Computed values

## Bi₃Cl₂O₄Tl (space group P4/mmm)
HSEsol results
magnetization M: 0.00 Bohr magnetons per atom